Simulation summary

We ran PET-OMAD-S+D3(BJ) (machine-learned potential) on SbAsSe4 [P-1, triclinic] and found that its formation enthalpy is -0.12 eV per atom. When Li2SnGeS4 [Cm, monoclinic] is calculated with DFT (r2SCAN), the electron effective mass is 0.50 m_e. When CdZn2HgS4 [I-4] (on the lattice of CdZn2HgSe4) is calculated with DFT (r2SCAN), the electron effective mass is 0.12 m_e. We ran hybrid DFT (HSE06) on TaNbVWTe8 [Cm, monoclinic] and found that its computed band gap Eg is 0.00 eV. When V2Pt2Se5Te3 [P3m1, trigonal] is calculated with optB88-vdW (remark: doubtful: it includes the strain energy of another functional's geometry), the formation enthalpy is -0.38 eV per atom. We ran DFT (PBEsol) on HfNi6Ge6 [P6/mmm, hexagonal] ((0001) in-plane biaxial strain of +0.75%) and found that its average DOS within approximately ±0.4 eV of the Fermi level is 0.579 states/eV per atom, its strain energy per atom is 1.349 meV per atom and its mean in-plane stress σ∥ (positive = tensile) is 2.307 GPa. We ran DFT (PBEsol) on ScCu3P2 [P-3m1, trigonal] and found that its average DOS within approximately ±0.2 eV of the Fermi level is 0.102 states/eV per atom, its GH is 33.66 GPa, its Hill-averaged Young's modulus is 93.18 GPa, its elastic constant C11 is 252.1 GPa, its elastic constant C12 is 125.9 GPa and its elastic constant C13 is 84.94 GPa. We ran MACE-MPA-0 (machine-learned potential) on TaNb2Si2 [P4/mbm, tetragonal] ((110) in-plane biaxial strain of +1.6%) and found that its average volume per atom is 16.0 Å³/atom. When Pb2NbSnO6 [P4/mmm, tetragonal] is calculated with DFT (PBEsol), the reflectance at 589 nm is 12.53 %, the n at 589 nm is 2.060, the imaginary part of the refractive index at 589 nm is 0.239, the n at 193 nm is 1.992 and the imaginary part of the refractive index at 193 nm is 1.753. We ran MVS on Sr2LiPd4Sb3 [P-4m2, tetragonal] (remark: doubtful) and found that its average DOS within approximately ±0.2 eV of the Fermi level is 0.380 states/eV per atom. When InGe2 [I4/mmm] is calculated with DFT (PBEsol), the average DOS within approximately ±0.2 eV of the Fermi level is 0.444 states/eV per atom and the mean Fermi velocity ⟨vF⟩ is 11.58 10⁵ m/s. When ZrTiMn2Co2 [Imm2, orthorhombic] is calculated with MACE-MPA-0 (machine-learned potential), the average volume per atom is 13.4 Å³/atom. We ran hybrid DFT (HSE06) on KLaIn2Cl6 [R3, rhombohedral] and found that its formation enthalpy is -1.79 eV per atom. We ran HSEsol on ReTe2 [P-6m2, hexagonal] (keeping the WTe2 lattice) and found that its computed band gap Eg is 0.00 eV. We ran DFT (PBEsol) on Hf3TiO8 [Pmmm, orthorhombic] and found that its computed band gap Eg is 1.68 eV. We ran DFT (r2SCAN) on MgZn3S2Se2 [Pmm2, orthorhombic] and found that its average volume per atom is 21.9 Å³/atom. We ran hybrid DFT (HSE06) on MoAu2 [Immm] and found that its average DOS within approximately ±0.2 eV of the Fermi level is 0.878 states/eV per atom and its mean Fermi velocity ⟨vF⟩ is 3.316 10⁵ m/s. When BaPdPO6 [P312, trigonal] is calculated with BLYP, the average volume per atom is 14.3 Å³/atom. We ran hybrid DFT (HSE06) on Hf2MoCd [P4/mmm, tetragonal] (keeping the Hf2MoIn lattice) and found that its average DOS within approximately ±0.2 eV of the Fermi level is 0.473 states/eV per atom and its mean Fermi velocity ⟨vF⟩ is 5.170 10⁵ m/s. We ran DFT (r2SCAN) on Ag2HgSiS4 [Pmn21, orthorhombic] and found that its absorption edge at α = 10 μm⁻¹ is 2.439 eV, its reflectance at 589 nm is 24.39 %, its n at 589 nm is 2.929, its imaginary part of the refractive index at 589 nm is 0.240, its n at 193 nm is 2.165 and its imaginary part of the refractive index at 193 nm is 1.523. When C10H4N4S4 [P21/c, monoclinic] is calculated with DFT (LDA) (remark: doubtful), the harmonic average of the effective mass of holes over crystal directions is 0.978 m_e. We ran DFT (PBEsol) on TiPd2Ag4 [C2/m, monoclinic] (at p = 5 GPa) and found that its average volume per atom is 15.3 Å³/atom. We ran TM on RuPd3Ir2Si3 [Cm] (remark: doubtful: it includes the strain energy of another functional's geometry) and found that its relative energy vs. Amm2 ordering is 1.037 meV per atom. We ran MS-PBEl on Sc6Mn3AlGa2C3 [C2/m] (-2.4% uniaxial strain along [100]) and found that its average DOS within approximately ±0.4 eV of the Fermi level is 0.356 states/eV per atom.